Computed values

We ran r2SCAN+rVV10 on a (103)-oriented surface of Au2BaSe2 (No. 141) (outermost layer half a plane of Au, subsurface Se, from the bulk band edges) and found that its IP is 4.87 eV.
We ran r2SCAN with HSE06 band edges on C_O in bismuth platinate pyrochlore (48f site at (0.42, 0.12, 0.12)) (remark: further charges may be stable) and found that its (0/−) charge transition level above the VBM is 1.22 eV and its (0/−) charge transition level below the CBM is 0.87 eV.
When a (121)-oriented surface of CaSr3Ge2 (No. 72) (outermost layer Sr, subsurface Sr and SrCa, from the bulk band edges) is calculated with HSE06, the IP is 2.55 eV.
When V_Sr^× in tetragonal perovskite SRO (No. 140) (Sr-rich conditions) is calculated with r²SCAN, the formation energy before geometry optimization is 6.81 eV and the change in total magnetic moment is 1.9 μB.
We ran HSE06 on Cl on S's site next to Ti on Mo's site in 2H-MoS2 (P63/mmc) and found that its total magnetic moment in charge state 0 is 1 μB and its total magnetic moment in charge state -1 is 0 μB.
When V_U^× in Al4CoU (No. 189) (U-rich conditions) is calculated with r²SCAN, the energy of formation is 2.75 eV.
When Ru_Al in alpha-alumina (No. 167) is calculated with r2SCAN with HSE06 band edges (remark: further charges may be stable), the 0–0 transition energy for hole capture starting from charge state -1 is 4.59 eV, the lattice relaxation energy for hole capture by the -1 charge state is 1.17 eV, the mean energy of the phonons coupled to hole capture by a centre of charge -1 is 85 meV, the lower bound on the HR factor for hole capture at charge -1 is 13.9, the classical activation energy for non-radiative capture of a hole by the defect with charge -1 is 2.49 eV and the PL peak position for radiative hole capture by the -1 charge state is 3.42 eV.
We ran r2SCAN with HSE06 band edges on Si_Ga in Ga2MgBa2P4 (No. 12) and found that its (+/0) charge transition level above the VBM is 0.90 eV and its (+/0) charge transition level below the CBM is 0.01 eV.